With DFT (PBEsol), we obtain for the point defect v_Ge^0 (site 3 of 3) in FeGe3 (space group P-1) (32-atom simulation cell, Fe-rich chemical potentials) an energy of formation of 1.59 eV.

Calculations on the point defect Rh_Hf^0 (next to 9 Hf and 4 Rh) in Hf4RhCu (space group P4/mmm) (24-atom cell, chemical potentials of the pure elements) with vdW-DF-C09 (remark: doubtful: it includes the strain energy of another functional's geometry) yield an energy of formation of 0.59 eV.

With MACE-MPA-0 (machine-learned potential), we obtain for the point defect v_Ru^0 in YRuZn2 (space group I4/mmm) (32-atom cell, chemical potentials of the pure elements) an energy of formation of 0.84 eV.

Calculations on a neutral H interstitial in SrCdSbBr (space group R-3m) (32-atom cell, from the pure elements) with rev-vdW-DF2 yield an energy of formation of 1.17 eV.

With GAM, we obtain for a neutral Y-on-Ra antisite in Ra2YOsO6 (space group I4/mmm) (40-atom cell, from the pure elements) (remark: not the ground state; doubtful: it includes the strain energy of another functional's geometry) an energy of formation of 0.53 eV.

Calculations on a neutral Zn vacancy (site 2 of 4) in MgZn2Se2Te (space group P3m1) (48-atom cell, from the pure elements) with r2SCAN+D4+SOC (remark: doubtful) yield an energy of formation of 2.89 eV.

Calculations on the point defect H_i^0 in Ca2SnS4 (space group Pbam) (28-atom cell, chemical potentials of the pure elements) with vdW-DF3-opt2 (remark: doubtful: it includes the strain energy of another functional's geometry) yield an energy of formation of 0.50 eV.

With hybrid DFT (HSE06), we obtain for the point defect v_H^0 (5-fold site) in GdH3 (space group P-3c1) (24-atom simulation cell, Gd-rich chemical potentials) (remark: doubtful: it includes the strain energy of another functional's geometry) an energy of formation of -0.05 eV.